Simulation summary

tetragonal Y<sub>4</sub>IrIn<sub>3</sub> (P4/mmm, #123)
functional: r2SCAN
minimum yttrium–iridium bond distance d<sub>min</sub>: 2.96 Å
minimum yttrium–indium bond distance d<sub>min</sub>: 3.26 Å

tetragonal ZrPt<sub>7</sub>Ge<sub>2</sub> (I4/mmm, #139)
functional: r2SCAN
unscreened free-carrier plasma energy ħω_p: 4.23 eV
smallest eigenvalue of the unscreened plasma frequency tensor: 3.83 eV
first (lowest) plasmon energy: 20.94 eV
percentage of solar radiation absorbed by an opaque slab: 44 %
light transmittance τ<sub>v</sub> of a 10 nm layer: 13 %
width of the hyperbolic region: 0.00 eV

orthorhombic La<sub>7</sub>SbP<sub>5</sub> (Cmcm, #63)
functional: r²SCAN+rVV10
mean Bader charge on lanthanum atoms: 1.54 e
mean Bader charge on antimony atoms: -1.75 e
mean Bader charge on phosphorus atoms: -1.80 e

orthorhombic BaIrGe<sub>2</sub> (Cmcm, #63)
functional: r2SCAN
imaginary part of the interband dielectric function at 3 eV: 9.5
imaginary part of the interband dielectric function at 5 eV: 7.3